Task: estimate the r2SCAN+rVV10 result for a surface O atom (bonded to Cu, and to C and Al of the adsorbate; 1.2 Å above the adsorbate-free surface's top heavy atom) beside reacted AlEt3 (split into C4H10Al (on Cu and O) and C2H5O (with O from the slab, with no bond to the surface)) on bare Cu2O(111) (coverage 0.81 per nm²) (remark: another termination may be more stable; the surface is metastable, as it has a lower form; other products may be lower).
Answer: O–Cu bond length 1.89 angstrom, surface–adsorbate O–C bond length 1.44 angstrom and surface–adsorbate O–Al bond length 1.83 angstrom